First-principles data

Crystal & Symmetry & Method & Theoretical smallest direct gap [eV] & Theoretical band-gap energy (incl. SOC) [eV] \\
\hline
ZnAlPSe & R3m, rhombohedral & HSE06 hybrid DFT & 3.12 & 2.83 \\